Simulation summary

When Al1 Ca2 Nb1 O6 (space group P21/c, monoclinic) is calculated with DFT-r2SCAN, the volumetric mass density is 4.45 g/cm3, the energy above the lowest-energy combination of other phases is -25 meV/atom and the E_coh is 6.40 eV/atom.
When Ti3O(PO4)3 (space group P21/m) is calculated with DFT-r2SCAN, the volumetric mass density is 2.99 g/cm3, the energy above the lowest-energy combination of other phases is 37 meV/atom and the E_coh is 6.01 eV/atom.
When a V_N^{×} center in Ca1 N2 Zr1 (space group R-3m, rhombohedral) is calculated with DFT-r2SCAN, the total magnetic moment change ΔM upon vacancy formation is 0.00 μB.
When the (010) surface of ZnBe2Te3 (space group Cc) is calculated with r2SCAN+rVV10, the surface formation energy is 0.52 J/m^2.
When La3 Si4 (space group Immm, orthorhombic) is calculated with DFT-r2SCAN, the mean atomic volume is 24.0 Å³ per atom.
When a (102) slab of Nb3 Ta5 (space group P4/mmm, tetragonal) is calculated with DFT-r2SCAN, the vacuum work function is 4.02 eV.
When Ni3 Y4 Zn1 (space group Pmm2, orthorhombic) is calculated with DFT-r2SCAN, the elastic shear modulus is 22 GPa and the elastic modulus is 60 GPa.
We ran DFT-r2SCAN on Ga1 Mn1 Si1 (space group P4/nmm, tetragonal) and found that its elastic shear modulus is 81 GPa and its elastic modulus is 198 GPa.
We ran DFT-r2SCAN on a (110) slab of L12 Ag3In and found that its surface formation energy is 0.87 J/m^2.
When Mn1 Sb2 Zr5 (space group I4/mcm, tetragonal) is calculated with DFT-r2SCAN, the EFM − E_min (minimum over collinear and non-collinear orders) is 39 meV per magnetic atom.
We ran DFT-r2SCAN on the (100) surface of Sr2Sb2O5 (space group P21/m) and found that its surface formation energy is 0.16 J/m^2.
We ran DFT-r2SCAN on N5 Nb4 (space group I4/m, tetragonal) and found that its volumetric mass density is 7.24 g/cm3, its energy above the lowest-energy combination of other phases is 26 meV/atom, its E_coh is 6.75 eV/atom and its density of states at the Fermi energy is 0.20 per eV per atom.
We ran the study of adsorption in HSE06 (starting from r2SCAN's structures) on a (0001) slab of La1 Rh3 (space group P63/mmc, hexagonal) and found that its ΔE_H* (HSE06) is -0.834 eV.
We ran DFT-r2SCAN on a (20-23) slab of Be1 Hf1 Si1 (space group P63/mmc, hexagonal) and found that its surface formation energy is 2.24 J/m^2.
We ran DFT-r2SCAN on Br1 Ga1 O3 Sr2 (space group P4/nmm, tetragonal) and found that its volumetric mass density is 5.19 g/cm3, its energy above the lowest-energy combination of other phases is 3 meV/atom and its E_coh is 4.96 eV/atom.
When N4 Sc1 Ta3 (space group Pm-3m, cubic) is calculated with DFT-r2SCAN, the formation energy per atom is -1.33 eV/atom.
When Dy2Ga2Al (space group C2/m) is calculated with DFT-r2SCAN (remark: 4f moments left out), the maximum on-site magnetic moment is 0.12 μB, the saturation magnetisation μ_0M_s is 0.07 T and the absolute value of the spin polarization at EF is 21 %.
When Ge1 O4 Sr2 (space group Pna21, orthorhombic) is calculated with DFT-r2SCAN, the B0 is 85 GPa.
When Hf5 Nb1 Si4 (space group P4/m, tetragonal) is calculated with DFT-r2SCAN, the equilibrium crystal shape (ECS) elongation is 1, the particle flatness (Wulff model) is 1, the average surface energy γ_avg of the Wulff particle is 2.24 J/m^2, the E_f of a 5 nm nanoparticle is -0.544 eV/atom and the equilibrium morphology sphericity is 0.96.
We ran the study of adsorption in HSE06+D4 (starting from r2SCAN's structures) on a (10-1) slab of double perovskite Sr2CaMoO6 and found that its CO adsorption energy (HSE06+D4) is -1.51 eV.
We ran DFT-r2SCAN on Sc2 Si1 Te1 (space group I41/amd, tetragonal) and found that its elastic shear modulus is 44 GPa and its elastic modulus is 109 GPa.
We ran DFT-r2SCAN on Ga1 V7 (space group I4/mmm, tetragonal) and found that its calculated bandgap is 0.00 eV.
When a (100) slab of Ca3 Mg1 O1 (space group Pm-3m, cubic) is calculated with DFT-r2SCAN (remark: on the Ca2O side of (100), with the saddle 0.06 eV below the gas), the Ea(NH3(g) dissociative adsorption, r2SCAN) is 0.00 eV.
When Al2 Pd3 Sr1 (space group P6/mmm, hexagonal) is calculated with DFT-r2SCAN, the net magnetic moment μ is 0.00 μ_B/atom.
We ran r2SCAN+rVV10 on La3NbSb5 (space group P63/mcm) and found that its mean atomic volume is 27.6 Å³ per atom.
We ran DD-RSH-CAM with spin-orbit coupling on Ge1 O3 Pb1 (space group R-3, rhombohedral) and found that its calculated DD-RSH-CAM minimum direct gap minus fundamental gap is 0.30 eV.
When BeSiAsP (space group Cc) is calculated with DFT-HSE06, the formation energy per atom is -0.37 eV/atom.
We ran DFT-r2SCAN on Be2 Ca1 N2 (space group I4/mcm, tetragonal) and found that its volumetric mass density is 2.73 g/cm3, its energy above the lowest-energy combination of other phases is -92 meV/atom and its E_coh is 5.13 eV/atom.
We ran DFT-r2SCAN on L12 CoNi3 (space group Pm-3m) and found that its B0 is 213 GPa.
We ran DFT-r2SCAN on Al1 Lu3 Ni8 (space group P63/mmc, hexagonal) and found that its mean atomic volume is 13.9 Å³ per atom.
When a (10-1) slab of Ca2 Nb1 O6 Y1 (space group P21/c, monoclinic) is calculated with DFT-r2SCAN, the surface formation energy is 1.18 J/m^2.
When a (112) slab of Mo4 Ta3 Ti2 (space group I4/mmm, tetragonal) is calculated with DFT-r2SCAN, the surface formation energy is 2.65 J/m^2.